Computed values

Calculations on BaTiO3 in the perovskite structure with 4 Na and 4 Nb substituting for Ba and Ti, respectively, per 8 f.u. (single SQS, unstressed, space group Cc (No. 9)) with r²SCAN+rVV10 (remark: not checked against measurements) yield a Na effective coordination number of 9.4, a maximum sodium offset with respect to its site in the ideal structure of 0.42 Å, an average Ti bond length of 1.937 Å, a smallest nearest-neighbor distance around Ti of 1.792 Å, a Ti effective coordination number of 5.1 and a maximum titanium offset with respect to its site in the ideal structure of 0.24 Å.